Calculated properties

When ordered Cs0.25Rb0.75Au [#229] is calculated with r²SCAN, the volume is 36 Å³ per atom.
We ran GGA-PBE on ordered GaSe0.5S0.5 [#31] and found that its volume is 25 Å³ per atom.
We ran GGA-PBEsol on LaScBr4Cl2 [#6] (remark: doubtful: it relaxed to a cell whose proportions differ from the given one's by over 8%) and found that its volume is 29 Å³ per atom.
When Ag2TaNbO6 [R3] is calculated with CHGNet 0.3.0 (machine-learned potential), the volume is 13 Å³ per atom.